* h-BN in P63/mmc, Ni on B's site: DD-RSH-CAM nearest-neighbour Ni–N distance, charge state +2 1.92 Å, displacement of Ni from the lattice site in charge state +2 1.23 Å, nearest-neighbour Ni–N distance, charge state +1 1.89 Å, displacement of Ni from the lattice site in charge state +1 1.15 Å, nearest-neighbour Ni–N distance, charge state 0 1.79 Å, displacement of Ni from the lattice site in charge state 0 0.98 Å
* CH$_3$CHCHC(a) → CH$_2$CHCHC(a) + H(a) on TiN(100)-N/Ti: rev-vdW-DF2 length of the breaking C-H bond in the transition state 1.51 Å, rigid-slab imaginary frequency at the first-order saddle point, given as a positive number 1192 cm-1, q$_{Bader}$(ads) at the TS -0.24 e, change in forward activation energy on including zero-point energy -0.10 eV
* N at the coincidence interface of Rh(111) with N-terminated WC-type TaN(0001), most stable interstitial site, one solute atom per 1.00 nm², matched at 16:13 surface cells, rotated by 13.9°, TaN strained by 1.5% and 1.5%: r2SCAN meta-GGA (remark: not checked against measurements; an idealized interface, with no sites tried inside the TaN) E$_{seg}$ relative to an interstitial site in bulk Rh (negative if bound) -0.09 eV
* C at the [1$\bar{2}$10](10$\bar{1}$2) STGB in hcp Ru (tilt axis [1$\bar{2}$10], boundary plane (10$\bar{1}$2)), solute concentration at the boundary of 1 atom/0.69 nm²: RPBE (remark: only its sign in r2SCAN was checked against measurements) Rice-Wang change in work of separation per solute atom, solute at its most stable site on either fracture surface (negative if embrittling) -1.00 eV
* a free-standing (010) film of 6 cation layers cut from polar orthorhombic (Pca21) ZrO2, polar axis c, with 1 HF taken up on each face per 27 Å² cell: LDA on r2SCAN+rVV10 geometries (remark: not checked against measurements; sensitive to the arrangement of H) absolute vacuum-level difference between the two surfaces 0.01 eV
* N$_2$H$_4$* → NH$_2$NH* + H* on Rh(111) precovered with 4.0 NH/nm², periodic surface cell of 1.01 square nanometres: harmonic transition-state theory on r2SCAN+rVV10//rev-vdW-DF2 (remark: the same calculation in rev-vdW-DF2 missed its lab check on clean surfaces' barriers; any barrier to entering the layer is left out; the slab's lower magnetic state isn't used) log10(reaction probability per collision from the gas) at 300 °C, site blocking by the layer ignored 0.0
* inward O diffusion at Ir(111), θ_O = 1.7 atoms/nm², lowest surface minimum → lowest subsurface minimum ≤ 2.15 Å deep: RPBE on rescaled rev-vdW-DF2 geometries energy barrier for the entire pathway, neglecting zero-point vibrational energy 3.00 eV
* dehydrated amorphous SiO$_2$ with strained, exposed Si and a free OH density of 1.4 nm⁻², loss peak (mostly the O-H stretch of OH bonded to Si) in the infrared difference spectrum (after less before, reacting groups only, field normal to the surface, 20 cm-1 line width) of the step O-H* + SiMe3(NMe2) → O-SiMe3* + HNMe2, slab model with a cell area of 1.5 nm²: r2SCAN+rVV10 (remark: not checked against measurements; one small patch, and a learned potential made the glass; the product may have lower forms) magnitude of the negative IR difference peak per cell, as the intensity of one line of equal height 5.3 km/mol
* InGaZnO$_4$ (amorphous, low density, 5.24 g/cm³), O atom (bonded to 2 In and 1 Zn; to 2 In, 1 Ga and 1 Zn without the defect; 2.72 Å from the defect) at an O vacancy (charge +2; the missing O was bonded to 1 In, 1 Ga and 1 Zn; nearest metals Ga at 2.1 Å, In at 2.4 Å, Zn at 2.4 Å, Zn at 2.8 Å and In at 3.2 Å): HSE06 on r2SCAN geometries (remark: such values missed their lab check; a learned potential made the glass) ¹⁷O quadrupolar coupling constant C_Q 6.09 MHz
* silicon carbide in P6$_3$mc, 4H, uniaxial compressive stress along [0001]: r2SCAN meta-GGA (remark: on a k-mesh that may miss the band edges) calculated energy gap E$_g$ when compressively strained by 10% 1.22 eV, calculated energy gap E$_g$ when compressively strained by 12% 0.83 eV, calculated energy gap E$_g$ when compressively strained by 14% 0.42 eV, calculated energy gap E$_g$ when compressively strained by 16% 0.06 eV, calculated energy gap E$_g$ when compressively strained by 18% 0.00 eV, calculated energy gap E$_g$ when compressively strained by 20% 0.00 eV
* Mo(110): N$_2$H$_4$* → 2 NH$_2$*: rev-vdW-DF2 (remark: not checked against measurements) energy change of the surface reaction, each species adsorbed on its own -2.65 eV
* decomposition of adsorbed Mo(HF)NF$_3$ to adsorbed MoNF$_3$ and HF over the Mo/N-terminated (001) surface of β-Mo$_2$N: harmonic transition-state theory on RPBE//rev-vdW-DF2 (remark: a lower minimum than the products' lies just after the saddle) log10 of the site-normalized backward rate constant in s⁻¹ at unit coverages, 300 °C 12.0
* amorphous Si$_3$N$_4$ with 4.3×10¹⁴ cm⁻² NH$_2$ and 4.3×10¹⁴ cm⁻² NH, H2 adsorbed on a full inhibitor layer of benzotriazole (bound by benzotriazole + NH2* → C6H4N3* + NH3; 3.4 per nm²), 1.16 nm² periodic slab model: r2SCAN+rVV10 (remark: this method missed its lab check on layers' densities and losses; one patch of a glass that a learned potential made; the slab has a lower form) adsorption energy for molecular (undissociated) adsorption, negative if favourable -0.13 eV
* interface joining the (111) face of fcc copper to the (010) face of MnP-type PtSi, written bottom/top, 24:4 surface unit cells matched, mismatch strain up to 1.2%, each crystal twisted by 8° from the previous one (close-packed rows): PBEsol + Landauer transport (remark: the same calculation in r2SCAN missed its lab check on sharp joins of pure metals; an idealized interface) area-normalized resistance 1.18 fΩ m², R̄ (incident from bottom Cu) 67.9 %, ⟨R⟩ from the top PtSi side 16.4 %, Landauer conductance divided by cross-sectional area 0.3578 ×10¹⁵ S/m²
* the (001) surface of θ (C2/m) Al2O3, with water at a chemical potential of -1.0 eV from a free molecule's energy at 0 K, lowest termination found: r2SCAN+rVV10 (remark: not checked against measurements) water coverage 5.9 H2O per nm²
* Sc-doped polar orthorhombic (Pca2_1) Hf$_{0.5}$Zr$_{0.5}$O$_2$ with Sc on 6.25% of cation sites, compensating vacancies on 1.56% and uncompensated vacancies on 3.12% of the O sites, zero pressure, single Hf$_{15}$Zr$_{15}$Sc$_2$O$_{61}$ SQS realization, lowest switching path found with all atoms free to move independently, 32 f.u.: HSE06 on r2SCAN+rVV10 geometries (remark: not checked against measurements; its saddle is one of uniform reversal; a path that begins at a vacancy wasn't tried) activation barrier for ferroelectric switching 42.0 meV per formula unit